Calculated properties

3C-SiC (F-43m), Al on C's site / DFT (r2SCAN) (remark: the spin is unsure) / m$_{loc}$(Al), q = +4, PAW-sphere projection: 0.03 μ_B / m$_{loc}$(Al), q = +3, PAW-sphere projection: 0.07 μ_B / m$_{loc}$(Al), q = +1, PAW-sphere projection: 0.20 μ_B / m$_{loc}$(Al), q = 0, PAW-sphere projection: 0.10 μ_B
ZnTe (F-43m), interstitial Al / r²SCAN+rVV10 (remark: the spin is unsure; a lower state may be missing; the guest may have taken a host atom's site; this charge state isn't settled) / m$_{loc}$(Al), q = +2, PAW-sphere projection: 0.01 μ_B